Compound & Case & Functional & Remark & Result \\
\hline
bare non-crystalline InGaZnO4 & C atom (bonded to 3 H and Al; C-Al 1.95 Å) of intact adsorbed AlMe3, adsorbed at a surface density of 0.86 × 10¹⁴ per cm² & r2SCAN on r2SCAN+rVV10 geometries & one small patch, and a learned potential made the glass; at best metastable, as a reacted form is lower & Bader charge of C (ground state) -0.74 e; Bader charge of C (with the core hole, counting its charge) -1.34 e; adsorbate's gain of Bader electrons with the core hole (which overstates the charge transfer) 0.15 \\
gaseous BMeBr2 & name: dibromo(methyl)borane & ωB97M-V//ωB97X-D3(BJ) & - & Br 4p share of the orbital emptied by vertical ionization 99 %; root-mean-square radius of the orbital emptied by vertical ionization 2.1 Å \\